Computed values

low-density amorphous form of SiO$_2$, one Xe atom, diffusion bottleneck of a single cell, in an Si8O8 ring, centered 2.7 Å from the closest atom of the guest-free glass, closest contact d(Xe–O) = 3.03 Å
functional: transition-state theory on r²SCAN+rVV10
remark: not checked against measurements; the glass is a bond-switching model; uncertain by an order of magnitude or more; a real film may be far more permeable
log10 of the permeability in mol/(m s Pa) (that cell's, dilute gas, 200 °C): -18.7
log10 of the permeability in mol/(m s Pa) (that cell's, dilute gas, 400 °C): -17.4
log10 of the permeability in mol/(m s Pa) (that cell's, dilute gas, 900 °C): -16.0